Simulation summary

When MoO2Cl2* dissociation into MoOCl2* and O* on Si-terminated Mo3Si(110) with 14.8 preadsorbed H atoms per nm² (surface cell area 1.35 nm²) is calculated with harmonic transition-state theory on r²SCAN+rVV10//rev-vdW-DF2 (remark: the same calculation in rev-vdW-DF2 missed its lab check on clean surfaces' barriers; the layer rearranges into a higher form than its reference, and a lower one may exist; a lower path, on which other bonds change too, may exist; may be too fast, as any rise to the separated fragments isn't counted), the log10 of the reactive sticking probability at 300 °C, assuming no blocking by the layer is 0.0.
When the reaction IrF6* → IrF5* + F* on Si-terminated IrSi(011) (axes b < a < c) precovered with 3.8 N(CH3)2 per nm² (surface cell area 1.57 nm²) is calculated with harmonic transition-state theory on rev-vdW-DF2 (remark: this method missed its lab check on clean surfaces' barriers; the layer rearranges into a higher form than its reference, and a lower one may exist; any barrier to entering the layer is left out; may be too fast, as any rise to the separated fragments isn't counted), the log10 of the reactive sticking probability at 300 °C, assuming no blocking by the layer is 0.0.
We ran harmonic transition-state theory on rev-vdW-DF2 on the formation of 2 NH2* from N2H4* on Ir(211) at a precoverage of 9.1 NH nm⁻² (surface cell area 1.09 nm²) (remark: this method missed its lab check on clean surfaces' barriers; the barrier may be too high, as the path starts above the reactants' lowest state; the saddle has no imaginary mode on a rigid slab; the layer rearranges into a higher form than its reference, and a lower one may exist; the barrier may be too low, as DFT didn't follow the whole path; any barrier to entering the layer is left out) and found that its log10 of the reactive sticking probability at 300 °C, assuming no blocking by the layer is -2.4.
We ran harmonic transition-state theory on RPBE//rev-vdW-DF2 on CH3CH2OH* → CH3CHOH* + H* on Rh(111) at a MeCp precoverage of 1.9 nm⁻² (surface cell area 1.57 nm²) (remark: any barrier to entering the layer is left out) and found that its log10 of the reactive sticking probability at 300 °C, assuming no blocking by the layer is -11.9.
When the reaction AlH3(N(CH3)3)* → AlH2(N(CH3)3)* + H* on Al-terminated γ-TiAl(110) precovered with 6.6 I per nm² (1.37 nm² cell) is calculated with harmonic transition-state theory on r²SCAN+rVV10//rev-vdW-DF2 (remark: the same calculation in rev-vdW-DF2 missed its lab check on clean surfaces' barriers; the surface itself rearranges; the layer rearranges into a higher form than its reference, and a lower one may exist; may include a further rebuilding of the surface; any barrier to entering the layer is left out; no saddle was found on the path; the slab's lower magnetic state isn't used; may be too fast, as any rise to the separated fragments isn't counted), the log10 of the reactive sticking probability at 300 °C, assuming no blocking by the layer is 0.0.
We ran harmonic transition-state theory on RPBE//rev-vdW-DF2 on decomposition of SiH3CH3* to CH3* + SiH3* on t-MoSi2(112) with Si termination and a precoverage of 16.9 Si/nm² (surface cell area 1.24 nm²) (remark: the layer has a lower arrangement that the search missed; the surface itself rearranges; counts from the reactant's rearranged layer; the top may be too high, as its layer is in a higher form than the reactant's) and found that its base-10 logarithm of the reactive sticking coefficient at 300 °C is -18.8.
When the reaction HCOOH* → HCOO* + H* on Ru(0001) precovered with 1.3 (Cp) per nm² (1.59 nm² cell) is calculated with harmonic transition-state theory on rev-vdW-DF2 (remark: this method missed its lab check on clean surfaces' barriers; any barrier to entering the layer is left out), the log10 of the reactive sticking probability at 300 °C, assuming no blocking by the layer is 0.0.
When the reaction Cu(hfac)(cod)* → Cu(CF3C(O)CC(CF3)O)(cod)* + H* on Al-terminated θ-CuAl2(001) precovered with 21.9 Cu per nm² (1.83 nm² cell, cod: 1,5-cyclooctadiene, hfac: hexafluoroacetylacetonate) is calculated with harmonic transition-state theory on optB88-vdW//rev-vdW-DF2 (remark: the same calculation in rev-vdW-DF2 missed its lab check on clean surfaces' barriers; the barrier may be far too high, as the path may not begin at the reactant's lowest pose; counts from the reactant's rearranged layer; the top may be too high, as its layer is in a higher form than the reactant's; the layer is metastable; may be too fast, as any rise to the separated fragments isn't counted), the base-10 logarithm of the reactive sticking coefficient at 300 °C is 0.0.
When the reaction Si2H6* → SiH3SiH2* + H* on Si-terminated NbSi2(10-12) precovered with 7.8 CH3 per nm² (1.53 nm² cell) is calculated with harmonic transition-state theory on RPBE//rev-vdW-DF2 (remark: the surface itself rearranges; the layer rearranges into a higher form than its reference, and a lower one may exist; may include a further rebuilding of the surface; any barrier to entering the layer is left out; only an estimate, as no saddle converged), the log10 of the reactive sticking probability at 300 °C, assuming no blocking by the layer is -14.0.
When the reaction HI* → H* + I* on Mo(110) precovered with 4.5 N(CH3)2 per nm² (1.12 nm² cell) is calculated with harmonic transition-state theory on r²SCAN+rVV10//rev-vdW-DF2 (remark: the same calculation in rev-vdW-DF2 missed its lab check on clean surfaces' barriers; the layer rearranges into a higher form than its reference, and a lower one may exist; any barrier to entering the layer is left out; the saddle is mainly another motion than the bond's breaking), the log10 of the reactive sticking probability at 300 °C, assuming no blocking by the layer is -0.3.
We ran harmonic transition-state theory on rev-vdW-DF2 on the reaction AlH3(N(CH3)3)* → AlH3* + N(CH3)3* on Al-terminated Al3Ta(110) precovered with 17.9 Ta per nm² (surface cell area 1.4 nm²) (remark: this method missed its lab check on clean surfaces' barriers; may be too fast, as any rise to the separated fragments isn't counted; further bonds break past the saddle) and found that its base-10 logarithm of the reactive sticking coefficient at 300 °C is 0.0.
We ran harmonic transition-state theory on optB88-vdW//rev-vdW-DF2 on Al(CH3)2Cl* dissociation to Al(CH3)Cl* + CH3* on Ir-precovered IrAl(110) (Al/Ir termination, 15.6 Ir adatoms nm⁻²) (surface cell area 1.02 nm²) (remark: the same calculation in rev-vdW-DF2 missed its lab check on clean surfaces' barriers; may be too fast, as any rise to the separated fragments isn't counted; further bonds break past the saddle) and found that its base-10 logarithm of the reactive sticking coefficient at 300 °C is 0.0.
We ran harmonic transition-state theory on RPBE//rev-vdW-DF2 on ScCl3* dissociation to ScCl2* and Cl* on the Al/Sc-terminated Al3Sc(111) surface at a preadsorbed CH3CH(CH2)CH3 coverage of 3.4 nm⁻² (surface cell area 1.16 nm²) (remark: the saddle has no imaginary mode on a rigid slab; the layer rearranges into a higher form than its reference, and a lower one may exist; may be too fast, as any rise to the separated fragments isn't counted) and found that its log10 of the reactive sticking probability at 300 °C, assuming no blocking by the layer is -16.0.
We ran harmonic transition-state theory on optB88-vdW//rev-vdW-DF2 on the reaction RhCl3* → RhCl2* + Cl* on Si-terminated MnP-type RhSi(011) (axes b < a < c) precovered with 7.6 Cl per nm² (1.58 nm² cell) (remark: the same calculation in rev-vdW-DF2 missed its lab check on clean surfaces' barriers; the layer rearranges into a higher form than its reference, and a lower one may exist; any barrier to entering the layer is left out; may be too fast, as any rise to the separated fragments isn't counted) and found that its log10 of the reactive sticking probability at 300 °C, assuming no blocking by the layer is 0.0.
We ran harmonic transition-state theory on RPBE//rev-vdW-DF2 on the reaction Sc(Me-amd)Cp2* → Sc(cyclo[CCHCHCHCH])(Me-amd)(Cp)* + H* on Sc/Si-terminated ScSi(010) (axes c < a < b) (Me-amd: N,N'-dimethylacetamidinate) and found that its base-10 logarithm of the reactive sticking coefficient at 300 °C is -16.2.
When the reaction Co(tmeda)Cl2* → Co(CH3N(CH2)CH2CH2N(CH3)CH3)Cl2* + H* on Co/Si-terminated CoSi(100) precovered with 10.2 H per nm² (1.56 nm² cell, tmeda: tetramethylethylenediamine) is calculated with harmonic transition-state theory on RPBE//rev-vdW-DF2 (remark: may be too fast, as any rise to the separated fragments isn't counted), the log10 of the reactive sticking probability at 300 °C, assuming no blocking by the layer is -35.4.